Calculated properties

PBE gives tetragonal mercurous tungstate (I4/mmm) a D_calc of 9.818 g/cm^3, a ⟨dNN⟩ of 2.146 Å, a length of lattice vector a of 3.814 Å, a c lattice constant of 15.09 Å and an average distance from the W site to its 4 nearest neighbors of 1.907 Å.

PBEsol gives orthorhombic Nb2TaCN2 (Immm) (under biaxial strain of +3% in the (001) plane) a density of electronic states g(E) within roughly 0.2 eV on either side of the Fermi level of 0.464 states/eV per atom, an energy difference ΔE with respect to the unstrained lattice of 34.05 meV/atom and an average in-plane normal stress (+ tensile, − compressive) of 16.29 GPa.

MACE-MPA-0 (machine-learned potential) gives orthorhombic Cu2AgBr3 (Cmcm) an average volume per atom of 27.8 A^3/atom.

PBEsol predicts that monoclinic Si5GeN8 (Pm) has a ΔEf of -1.08 eV per atom.

PBEsol predicts that hexagonal Au10SrBa (P6/mmm) has a length of lattice vector a of 5.634 Å, a c lattice constant of 9.173 Å, a D_calc of 14.45 g/cm^3 and a ⟨dNN⟩ of 2.880 Å.

PBEsol gives tetragonal GaIn2As3 (I-4m2) (remark: doubtful) a shear modulus (VRH average) of 28.47 GPa, an E_VRH of 73.63 GPa, an elastic stiffness coefficient c11 of 99.50 GPa, an elastic stiffness coefficient c12 of 31.65 GPa, an elastic stiffness coefficient c13 of 45.86 GPa and an elastic stiffness coefficient c33 of 87.57 GPa.

PBE+D3(BJ) gives trigonal Mo3NbS7Se (P3m1) a ΔEf of -0.99 eV per atom.

PBEsol predicts that tetragonal HfCuBaO4 (I4mm) (under 8 GPa) has a length of lattice vector a of 3.730 Å, a c lattice constant of 12.60 Å, a D_calc of 8.399 g/cm^3 and a ⟨dNN⟩ of 2.052 Å.

AM05 gives InGaO3 (Cm) (+2.25% shear strain between [010] and [100]) (remark: doubtful) a harmonic average of the effective mass of holes over crystal directions of 3.810 m0.

SevenNet-l3i5 (machine-learned potential) predicts that SnSrZr2O6 (P4/mmm) has a ΔEf of -2.72 eV per atom.

LDA gives tetragonal Cu3MnN (P4/mmm) (remark: not the ground state; doubtful: it includes the strain energy of another functional's geometry) a ΔEf of 0.00 eV per atom.

PBE+D3(BJ) predicts that trigonal Ga5InAs6 (P3m1) (-2% axial strain in the [0001] direction) has an average volume per atom of 23.7 A^3/atom.

LDA gives monoclinic Fe2CaSi4O12 (C2) (remark: not the ground state) a magnetic moment of 0.53 μB per atom.

RPBE gives rhombohedral manganese metagermanate (R3c) (under biaxial strain of -2.4% in the (0001) plane) a calculated bandgap energy of 0.00 eV.

PBEsol predicts that tetragonal NiW (P4/mmm) (under biaxial strain of -1.2% in the (001) plane) has an average vF of 3.951 10⁵ m/s, an energy difference ΔE with respect to the unstrained lattice of 4.520 meV/atom and an average in-plane normal stress (+ tensile, − compressive) of -4.415 GPa.

PW91 predicts that hexagonal germanium monosulfide (P63mc) has a calculated bandgap energy of 1.00 eV. In the lab, GeS (Pnma) shows a band gap of 1.65 eV.

PBEsol gives cubic AlCuPt (F-43m) a D_calc of 10.33 g/cm^3, a ⟨dNN⟩ of 2.461 Å, a length of lattice vector a of 5.684 Å and an average distance from the Pt site to its 4 nearest neighbors of 2.461 Å.

PET-MAD-S 1.6 (machine-learned potential) gives tetragonal PbCu2GeSe4 (I-4) a lowest zone-centre optic mode frequency (negative when imaginary) of 24.08 cm⁻¹.

r2SCAN gives tetragonal NbLaCa2O6 (P4/mmm) a calculated bandgap energy of 0.00 eV.

optB86b-vdW predicts that cubic perovskite barium titanate (under biaxial strain of -1.5% in the (001) plane) has a calculated bandgap energy of 1.74 eV. In the lab, unstrained BaTiO3 (Pm-3m) shows a band gap of 3.41 eV (thermal gap from high-temperature equilibrium conductivity (above 600 C), conductivity minimum vs PO2).

PBE predicts that tetragonal CdBeSi2P4 (I-4) (under 16 GPa) (remark: doubtful) has a mean electronic dielectric constant ε∞ of 10.79 and an orientationally averaged refractive index in the long-wavelength limit of 3.285.

SCAN predicts that tetragonal Ir2LaSi2 (I4/mmm) has a density of electronic states g(E) within roughly 0.2 eV on either side of the Fermi level of 0.304 states/eV per atom.

optB88-vdW gives rhombohedral Ti4CaSe8 (R-3m) (remark: doubtful) a density of electronic states g(E) within roughly 0.4 eV on either side of the Fermi level of 0.534 states/eV per atom.

PBEsol+D3 predicts that hexagonal In2Zn2O5 (P63/mmc) (under biaxial strain of +2% in the (0001) plane) has an energy difference ΔE with respect to the unstrained lattice of 8.811 meV/atom and an average in-plane normal stress (+ tensile, − compressive) of 5.325 GPa.